First-principles data

| Formula | Case | Method | Remark | Core-level In 3d5/2 binding-energy shift (relative to the substrate's own line) [eV] |
|---|---|---|---|---|
| amorphous InGaZnO4 with 6.9 OH per nm² | surface In atom (bonded to 5 O; 4.1 Å below the adsorbate-free surface's top heavy atom; one of 2 alike) beside the adsorbed product of the step O-H* + O-Mg(C5H5)* → (O)2Mg* + CpH (earlier: MgCp2 binds at O-H and loses Cp as CpH), coverage 0.86 per nm² | PBEsol ΔSCF on r2SCAN+rVV10 geometries | its lab check passed, but had no case like this; one small patch, and a learned potential made the glass; the surface is metastable, as it has a lower form; the product may have lower forms | -0.01 |
| In2O3(111) (bixbyite, hydroxylated, bridging OH: 3.4 nm⁻²) | surface In atom (bonded to 5 O; 1.5 Å below the adsorbate-free surface's top heavy atom) beside the adsorbed product of the step O-H* + HfCl4 → O-HfCl3* + HCl, θ = 0.56 nm⁻² | HSE06 ΔSCF on r2SCAN+rVV10 geometries | its lab check passed, but had no case like this; the product may have lower forms | 0.55 |